First-principles data

Q: What does PBEsol ΔSCF on r2SCAN+rVV10 geometries give for an O atom (in C2H7NOZr; bonded to H and Zr) of the adsorbed product of the step (O)2Zr(NMe2)2* + H2O → (O)2Zr(NMe2)(OH)* + HNMe2 (earlier: Zr(NMe2)4 binds at O-H and loses NMe2 as HNMe2, then the grafted group loses NMe2 as HNMe2 to another O-H) on hydroxylated monoclinic ZrO2(-111), with 4.5 bridging OH per nm² (coverage 0.75 per nm²) (remark: not checked against measurements; the product may have lower forms)?
A: The O 1s binding energy shift relative to O bonded to 2 H in gas-phase H₂O is -3.75 eV.

Q: What does DFT (r2SCAN) give for a Zn atom (bonded to 4 O; to 5 O without the defect; 2.85 Å from the defect) at interstitial H (charge -1; as a hydroxyl; nearest metals In at 2.4 Å, Zn at 2.5 Å, Ga at 2.6 Å, Zn at 2.9 Å and In at 3.0 Å) in amorphous-phase InGaZnO₄ (remark: such values missed their lab check; a learned potential made the glass; the structure isn't a minimum in HSE06; it may ionize in a larger cell; metals trap two of the electrons, and in HSE06 such forms are almost never as stable as charge +1)?
A: The ⁶⁷Zn C_Q is 20.3 MHz and the EFG asymmetry parameter η is 0.35.

Task: estimate the r2SCAN+rVV10 result for trisilylamine adsorbed on amorphous SiO2 with 4.1 OH per nm² (0.69 intact molecules per nm²) (remark: this method missed its lab check; one small patch, and a learned potential made the glass; the surface is metastable, as it has a lower form).
Answer: binding energy to the surface (negative if bound) -0.69 eV

Task: estimate the HISS result for the Br_{O} defect in alpha-Al₂O₃ in R-3c (net magnetization 1 μB (q = +2), 0 μB (q = +1), metastable geometry for q = +1) (remark: one charge is never the lowest (negative U); such values missed their lab check).
Answer: vertical photoluminescence energy for electron capture at charge +2 6.37 eV, vertical absorption energy for exciting an electron from the defect at charge +1 to the conduction band 9.30 eV, vertical photoluminescence energy for hole capture at charge +1 0.15 eV and vertical valence-band-to-defect transition energy, initial charge +2 3.08 eV